DFT results

MgTi2O4 (P-4m2, No. 115) by PBE => shear modulus μ 63 GPa, Young's modulus E 168 GPa